Computed values

formula  symmetry  case  method  calculated E_gap [eV]
CuIn2AsS2  No. 119  -  r²SCAN+D3(BJ)  0.0
La2ZnIn  P4/mmm  -  rev-vdW-DF2  0.0
(010)-oriented Hf6CN5 surface  No. 65  20.4 Å thin film  HSE  0.0
MgB2S4  I4/m  (100) surface, 13.5 Å film  HISS  3.7
(11-20)-oriented Ga2AlB2As5 surface  No. 160  7.5 Å thin film  HSE  1.5
CaGa2Ge  P4/mmm  -  r²SCAN  0.0
(010)-oriented BaI2O6 surface  No. 15  7.9 Å thin film  sX-LDA  4.8
HfSbTe4  C2/m  sheet, 1 layer  optB86b-vdW  0.0